compound & space group & system & lab value & functional & remark & result \\
\hline
SiGeO4 & C2221 & - & - & DFT (PBEsol) & - & density 3.113 g/cm^3; average nearest-neighbor distance ⟨d_NN⟩ 1.649 angstrom; a-axis length 7.076 angstrom; b 7.081 angstrom; lattice parameter c 7.014 angstrom; mean interatomic distance between silicon and its 4 nearest neighbouring atoms 1.631 angstrom \\
face-centered cubic palladium & - & - & longitudinal speed of sound 4.68 km/s, transverse speed of sound 1900 m/s, or 1.9 km/s (fcc), Debye temperature 275 K (fcc, calorimetric, approximate) & PET-MAD-S 1.6 (machine-learned potential) & - & isotropic aggregate V_P 4.369 km s⁻¹; S-wave velocity of the polycrystalline material 1.819 km s⁻¹; θ_D from elastic constants 249.1 K \\
ScNbS4 & P2/m & - & - & PBE+D3(BJ) & - & cell volume per atom 19.7 Å3/atom \\
zirconium(III) chloride (ZrCl3) & P63/mcm, No. 193 & Sn(Zr), 1 of 6 replaced & - & MACE-MPA-0 (machine-learned potential) & doubtful: it includes the strain energy of another functional's geometry & substitution energy 1.98 eV \\